Calculated properties

1. Si-doped GaPO4 (ATO framework) with a charge-compensating proton: PBE-D4 Eb(NH3) 140 kJ mol⁻¹, Eb(H2O) 82.1 kJ mol⁻¹, Eb(PH3) 65.6 kJ mol⁻¹, pore limiting diameter 4.0 Å